La2AuGa7 (P-4m2), neutral Ga vacancy (site 1 of 5), 30-atom cell, from the pure elements by DFT (PBEsol) → defect formation energy 0.74 eV
inverse spinel Al2NiO4 (Imma), neutral Al monovacancy (6-fold site), pure-element reservoirs, 28-atom supercell by HSE06 hybrid DFT (remark: doubtful: it includes the strain energy of another functional's geometry) → defect formation energy 12.04 eV
monoclinic ordered Sn0.5Ge0.5S0.5Se0.5 (Pm), neutral Sn monovacancy (site 3 of 4), pure-element reservoirs, 32-atom supercell by r2SCAN+rVV10 (remark: doubtful: it includes the strain energy of another functional's geometry) → defect formation energy 1.97 eV
tetragonal ZnYSbO (P4/nmm), neutral Sb self-interstitial, pure-element reservoirs, 32-atom supercell by HSE06 hybrid DFT (remark: doubtful: it includes the strain energy of another functional's geometry) → defect formation energy 3.39 eV
tetragonal ZnPt6Sb (P4/mmm), neutral interstitial C, pure-element reservoirs, 32-atom supercell by r2SCAN meta-GGA → defect formation energy 2.49 eV
monoclinic Zn8Ag4La (C2/m), neutral Zn self-interstitial, pure-element reservoirs, 26-atom supercell by HSE06 hybrid DFT (remark: doubtful: it includes the strain energy of another functional's geometry) → defect formation energy -0.30 eV
Ti2NbMo5 (I4/mmm), neutral Mo vacancy (next to 2 Mo, 2 Nb and 4 Ti), 32-atom cell, from the pure elements by PET-OMat-S (machine-learned potential) → defect formation energy 2.60 eV
monoclinic InTlK2O4 (P2/m), neutral In-on-Tl antisite, pure-element reservoirs, 32-atom supercell by r2SCAN+D3(BJ)-ATM → defect formation energy -2.56 eV